Computed values

With r2SCAN+U, we obtain for K2Fe(SO4)2·2H2O (P-1) a bulk modulus B0 of 36 GPa.